compound & symmetry & system & observed & functional & calculated VBM–CBM gap [eV] \\
\hline
Zr2VB4 & Immm & - & - & DFT-r2SCAN & 0.00 \\
TiZrGe₂O₈ & Immm & - & - & rev-vdW-DF2+U & 1.45 \\
K₄TeSe & P4/mmm & on the lattice of Rb4TeSe & - & HISS+SOC & 2.62 \\
Ga₃P₂As & Pmn2₁ & on the lattice of Al3P2As & - & DFT-r2SCAN & 1.62 \\
RuHf₂ & P3̄m1 & - & - & DFT (LDA) & 0.00 \\
CrTa₅ & C2/m & +2% uniaxial strain along [001], other dimensions held & - & TM & 0.00 \\
ThCa₂S₄ & Cmmm & -3% uniaxial strain along [001] & - & DFT-r2SCAN & 2.73 \\
SnZnCuRu & F4̄3m & - & - & OFR2 & 0.00 \\
Cs₂Ca₂AsBi & P4mm & - & - & SCAN & 1.53 \\
dimagnesium silicate & P3̄m1 & -1.2% uniaxial strain along [1-100] & unstrained Mg2SiO4 (forsterite, Pnma): band gap 8.8 eV & MVS & 6.03 \\
HgMg₃Te₄ & P4̄3m & at 6 GPa & - & DFT (LDA) & 1.26 \\
Au₃V & P4/mmm & on the lattice of NbAu3 & - & mBEEF & 0.00 \\
rhombohedral perovskite potassium metaniobate & - & - & - & DFT-HSE06 & 3.68 \\
germanium disulphide & I4̄2d & +3% biaxial strain in the (001) plane & unstrained GeS2 (amorphous): optical gap 3.07 eV & mTASK & 3.98 \\
GaIn₃ & Pm3̄m & on the lattice of Mg3Ga & - & SCAN & 0.00 \\
Rb3K3Hg3Te2Se & Imm2 & - & - & DFT-HSE06 & 2.46 \\